Calculated properties

C$_{\mathrm{i}}^{×}$ in InTi$_2$C (space group No. 194) (calculated in a cell of 32 atoms) was studied in PBEsol, where its density of states within about 0.4 eV of the Fermi energy equals 0.439 states/eV per atom.
Within HSE06, the Li$_2$NaKTe$_2$ (110) surface (space group No. 51) (film 4.6 angstroms in thickness) is found to have a conduction band minimum below the vacuum level of 1.67 eV.
the O3-potassium chromium disulfide (11$\bar{2}$0) surface (film 7.2 angstroms in thickness) was studied in PBEsol, where its surface formation energy equals 0.64 J m-2.
the calcium dicarbide-II (010) surface (film 8.2 angstroms in thickness) was studied in PBEsol, where its conduction band minimum below the vacuum level equals 3.39 eV.
Within PBE, the ordered Hf$_{0.5}$Zr$_{0.5}$Se$_2$ (100) surface (space group No. 119) (film 5.3 angstroms in thickness) (remark: doubtful: it includes the strain energy of another functional's geometry) is found to have a surface formation energy of 0.15 J m-2.
Within PBEsol, the ordered Mg$_{0.5}$Zn$_{0.5}$O (110) surface (space group No. 123) (film 6.4 angstroms in thickness) is found to have a conduction band minimum below the vacuum level of 3.33 eV.
As$_{\mathrm{S}}$ (site 2 of 5) in Sn$_2$TiS$_5$Se (space group No. 156) (site fraction 1/20) was studied in PBE+D3(BJ) (remark: doubtful: the moment doesn't fit the electron count, so bands are partly filled on this k-mesh), where its net spin magnetisation per cell equals 0.763 μ_B and its largest single-site spin moment (m$_{max}$) equals 0.207 μ_B.
Within PBE, the ScTlCaN$_2$ (11$\bar{2}$0) surface (space group No. 160) (film 6.8 angstroms in thickness) (remark: doubtful: it includes the strain energy of another functional's geometry) is found to have a surface formation energy of 1.16 J m-2.
The (100) surface plane of umangite (Cu$_3$Se$_2$) (film 12.8 angstroms in thickness) was studied in r2SCAN (remark: doubtful: it includes the strain energy of another functional's geometry), where its surface formation energy equals 1.06 J m-2.
Co$_6$WTa (space group No. 123) was studied in r2SCAN, where its density of states within about 0.4 eV of the Fermi energy equals 0.759 states/eV per atom.
the ordered CdSe$_{0.5}$Te$_{0.5}$ (11$\bar{2}$0) surface (space group No. 156) (film 8.9 angstroms in thickness) was studied in HSE06@PBE, where its calculated minimum direct band gap equals 2.235 eV.
In<sub>6</sub>AlGaP<sub>8</sub> (indium aluminum gallium phosphide) (space group Pm, #6) was studied in PBE+D4, where its CBM effective mass equals 0.09 m0.
Within PBE, PdCoAs (space group No. 62) is found to have an a of 6.517 angstrom, a b lattice parameter of 3.687 angstrom, a cell length c of 6.922 angstrom, a calculated density of 9.596 g/cm^3, a mean distance to the closest neighbouring atom of 2.394 angstrom and a smallest interatomic separation of 2.307 angstrom.
V$_{\mathrm{Na}}^{×}$ in O3-sodium cobalt oxide (calculated in a cell of 28 atoms) was studied in PBE, where its net spin magnetisation per cell equals 0.999 μ_B and its largest single-site spin moment (m$_{max}$) equals 0.129 μ_B.
Within PBE+D3(BJ), the (001) surface of Ag2CuAl2 (space group C2/m) (13.9 Å film) (remark: doubtful: it includes the strain energy of another functional's geometry) is found to have a surface formation energy of 1.52 J m-2.
the orthorhombic nickel monosilicide (001) surface (space group No. 62) (film 8.4 angstroms in thickness) was studied in PET-OMat-S (machine-learned potential), where its surface formation energy equals 1.81 J m-2.